First-principles data

| Compound | Case | Method | Remark | Core-level Cl 2p3/2 binding energy (from the Fermi level, calibrated to one measured line) [eV] |
|---|---|---|---|---|
| clean Rh(111) | Cl atom (in Cl3Hf; bonded to Hf, and to Rh of the surface; one of 2 alike) of the adsorbed product of the step HfCl4 → HfCl3* + Cl*, coverage 1.01 per nm² | RPBE ΔSCF on r2SCAN+rVV10 geometries | its lab check passed, but had no case like this; the product may have lower forms | 198.77 |
| clean Mo(110) | Cl atom (bonded to Si) of intact adsorbed SiCl4, coverage 0.89 per nm² | RPBE ΔSCF on r2SCAN+rVV10 geometries | its lab check passed, but had no case like this; at best metastable, as a reacted form is lower; a charge-transfer final state, so the main line may lie higher | 200.65 |